Computed values

Crystal  Space group  Theory  Shear modulus G [GPa]  Young's modulus (Y) [GPa]  ν  Density ρ [g/cm3]  Bulk modulus [GPa]  Universal anisotropy
C14H13NO6Zn  P-1  r2SCAN+rVV10  10.8  28.6  0.33  1.82  13.7  9.3